Computed values

We ran hybrid DFT (HSE06) on the (Be_Al + C_N) complex in wurtzite AlN (charge -1, spin 1/2, about C3v symmetry, nucleus: N with 1 Be at 1.77 Å and 3 Al at 1.88 to 1.89 Å, 3.09 Å from the atom with the most spin, mean of 3 alike) and found that its nitrogen-14 hyperfine interaction tensor eigenvalue closest to zero is 4.18 MHz, its intermediate-magnitude principal value of the ¹⁴N hyperfine tensor is 4.22 MHz, its ¹⁴N hyperfine A-tensor eigenvalue with the largest absolute value is 9.35 MHz and its core polarisation term of the ¹⁴N isotropic HFCC is -1.50 MHz.